r2SCAN predicts that orthorhombic Sr2Pd4Sb3 (Cmce, orthorhombic) has an interband part of Im ε(ω) at a photon energy of 0.5 eV of 66, an interband part of Im ε(ω) at a photon energy of 0.75 eV of 57, an interband part of Im ε(ω) at a photon energy of 1 eV of 30, an interband part of Im ε(ω) at a photon energy of 1.25 eV of 19, an interband part of Im ε(ω) at a photon energy of 1.5 eV of 16 and an interband part of Im ε(ω) at a photon energy of 2 eV of 10.

r2SCAN+rVV10 gives Hf2PS2 (R-3m) an interband part of Im ε(ω) at a photon energy of 3 eV of 5.6 and an interband part of Im ε(ω) at a photon energy of 5 eV of 9.2.